Computed values

CH₂OH* → CH₂* + OH* on Al-terminated Al₃Ti(110) | optB88-vdW//rev-vdW-DF2 (remark: not checked against measurements) | reaction energy with each species adsorbed separately: -1.49 eV
hexafluoroacetylacetone (enol) adsorbed on β-Si3N4(0001) with 6.0 F and 6.0 NH per nm², molecularly adsorbed at 0.67 per nm² | RPBE-D3//r2SCAN+rVV10 (remark: not checked against measurements) | E_slab+ads − E_slab − E_ads,free: -0.43 eV
gas-phase reaction Cr(CO)4 → Cr(CO)3 + CO | a collision-limit estimate on r2SCAN-D4//PBE0-D3(BJ) (remark: not checked against measurements; a ground state's spin is unsure) | log10 k∞ (s⁻¹), upper bound, 200 °C: -1.8 | log10 k∞ (s⁻¹), upper bound, 300 °C: 1.9 | log10 k∞ (s⁻¹), upper bound, 400 °C: 4.6
gas-phase reaction AsH2(OEt) → AsH2 + OEt | r2SCAN-D4//PBE0-D3(BJ) (remark: not checked against measurements) | ΔH_diss(298 K) of the bond: 255.3 kJ/mol
non-crystalline In–Ga–Zn oxide with [In]:[Ga]:[Zn] = 5:1:3, In atom (bonded to 6 O at 2.05 to 2.46 Å), quenched, defect-free, sample ID 4 | LAK on r2SCAN geometries (remark: such values missed their lab check, which had only other elements; a learned potential made the glass) | ¹¹⁵In nuclear quadrupole coupling constant (C_Q): 163 MHz
gas-phase reaction Zn(NEtMe)2 + H2O → Zn(NEtMe)(OH) + HNEtMe | r2SCAN-D4//PBE0-D3(BJ) (remark: not checked against measurements) | reaction enthalpy change, ΔH_rxn (298 K): -21.4 kJ/mol
a free-standing (111) film of 5 cation layers cut from cubic (fluorite, Fm-3m) CeO2, bare | r2SCAN+rVV10 (remark: this method missed its lab check) | surface relaxation of the metal-layer spacing d_1,2 compared with the bulk crystal (first layer outermost, mean of both surfaces): -0.7 % | surface relaxation of the metal-layer spacing d_2,3 compared with the bulk crystal (first layer outermost, mean of both surfaces): 0.1 %
copper disulfide in Pnnm, monocrystalline with (011) top facet, current flow along [100], zero surface specularity | r2SCAN + a Boltzmann size-effect model (remark: not checked against measurements; its bulk resistivity comes from a calculation that missed its lab check) | ρ_film (5 nm, 295 K): 26.2 μΩ·cm | ρ_film (10 nm, 295 K): 21.5 μΩ·cm | ρ_film (20 nm, 295 K): 19.1 μΩ·cm
non-crystalline In–Ga–Zn oxide with [In]:[Ga]:[Zn] = 1:2:1, O atom (neighbours Zn at 2.06 Å (which has 4 O), Zn at 2.06 Å (4 O), In at 2.17 Å (5 O), In at 2.19 Å (5 O); 2.94 Å from the defect) at an O vacancy holding one H (charge 0; as H on metal; the missing O was bonded to 3 In and 1 Ga; nearest metals Ga at 2.2 Å, In at 2.4 Å, In at 2.5 Å, In at 2.6 Å and Zn at 3.1 Å) | r2SCAN meta-GGA (remark: a learned potential made the glass; it may ionize in a larger cell; this form is never the stable one in HSE06) | integrated s spin density within the atom's PAW sphere: 0.011 electrons | p-electron spin moment of the atom within its PAW sphere: 0.074 electrons
amorphous TiO2 with 4.1 OH per nm², reaction AcOH → OAc* + H* (by O-H scission; AcOH = acetic acid), 1.46 nm² cell, gas at 10 Pa | transition-state theory on r2SCAN+rVV10 (remark: this method missed its lab check on sticking probabilities; one patch of a glass that a learned potential made; with estimated vibrations) | base-10 logarithm of the Arrhenius A factor for reaction from the adsorbed precursor state in s⁻¹ at 250 °C: 12.4 | log10 of the first-order rate constant for reaction of the adsorbed species, in s⁻¹, at 250 °C: 11.1
clean RuAl(110), Si atom (bonded to 3 H and N) of intact adsorbed SiH3(NEt2), coverage = 1.00/nm2 | PBEsol ΔSCF on r2SCAN+rVV10 geometries (remark: its lab check passed, but had no case like this; at best metastable, as a reacted form is lower; the hole is probably overscreened in this small cell; a charge-transfer final state, so the main line may lie higher) | binding energy Eb of the silicon 2p3/2 level with respect to the Fermi energy after calibration to one experimental line: 101.22 eV
regular Si-Ge bond near the interface of SiO2 on Ge(001), 0.2 Å into the amorphous SiO2 from interface 2, total charge 0, reaction: Si-Ge + H2 → Si-H + H-Ge | r2SCAN+rVV10 (remark: one path at one site in one model; the reactants have a lower arrangement; not checked against measurements) | energy change from the isolated neutral site and gaseous H₂ to the initial state: -0.01 eV
tungsten disilicide in I4/mmm, substrate-free layer, 0.68 nm thick, parallel to the (110) plane, 3 monolayers | r2SCAN meta-GGA | geometry-optimised interlayer separation (layers 1 and 2 from the top): 2.259 angstrom | geometry-optimised interlayer separation (layers 2 and 3 from the top): 2.259 angstrom
*CH₃CH(CH₃)CH₃ → *CH₃C(CH₃)CH₃ + *H over Ru(101̄5) | rev-vdW-DF2 | C-H separation at the saddle point for the dissociating bond: 1.44 angstrom | magnitude of the imaginary frequency at the transition state in the rigid-slab approximation: 673 1/cm | net charge on the adsorbate at the saddle point (Bader partitioning): -0.02 e | ZPE correction to Ea,fwd: -0.17 eV
Hf(NMe2)4 adsorbed on bare monoclinic HfO2(-111), molecularly adsorbed at 0.76 per nm² | RPBE-D3//r2SCAN+rVV10 (remark: not checked against measurements) | E_slab+ads − E_slab − E_ads,free: -3.05 eV
clean Cu(111) surface, reaction HfCl4 → HfCl3* + Cl* at a full inhibitor layer of ethanol (bound by EtOH → C2H5O* + ½ H2; 4.7 per nm²), less one molecule per cell,, cell footprint 1.48 nm² | optB88-vdW//r2SCAN+rVV10 (remark: not checked against measurements; the inhibitors move aside, over an unknown barrier) | saddle-point energy relative to the isolated reactants: -1.90 eV | transition-state energy difference between the inhibited and uninhibited surfaces (inhibited − uninhibited, each at its best site): -1.19 eV | reaction energy from the separated reactants to the adsorbed products: -1.95 eV